polar orthorhombic (Pca21) Hf0.5Zr0.5O2 with Sc on 6.25% of the cation sites and compensating vacancies on 1.56% of the O sites, clamped to the polar phase's (001) plane at -1% biaxial strain, in its own lowest orientation, one quasi-random Hf15Zr15Sc2O63 cell
functional: r²SCAN+rVV10
Sc effective coordination number: 6.3
average length of bonds to Sc: 2.128 Å
Hf effective coordination number: 6.7
average length of bonds to Hf: 2.121 Å
Zr effective coordination number: 6.7
average length of bonds to Zr: 2.134 Å